Within PBEsol ΔSCF on r²SCAN+rVV10 geometries, a surface Hf atom (bonded to 6 O, and to S of the adsorbate; 1.8 Å below the adsorbate-free surface's top heavy atom) beside intact adsorbed HexSH on hydroxylated monoclinic HfO₂(1̄11) surface (2.3 terminal OH/nm², 2.3 bridging OH/nm²) (coverage 0.76 × 10¹⁴ cm⁻²) (remark: its lab check passed, but had no case like this; its calibration, in a metal, may not carry over; less sure for a transition metal in a compound) is found to have a Hf 4f7/2 binding energy (referenced to the vacuum level of the adsorbate-free surface, calibrated to one measured line) of 21.04 eV.